crystal	space group	system	method	mean density of states in a window of roughly ±0.4 eV centred on EF [states/eV per atom]	net magnetic moment of the simulation cell (spin only) [Bohr magnetons]	maximum atom-resolved spin moment [Bohr magnetons]
C15 TaCo2	Fd-3m	Ti substituting for Co, 1 in 16	GGA-PBEsol	1.342	0.017	0.003